DFT results

crystal  symmetry  system  method  density of electronic states g(E) within roughly 0.2 eV on either side of the Fermi level [states/eV per atom]
VS2  P-3m1  sheet, 4 layers  DFT-PBE  0.680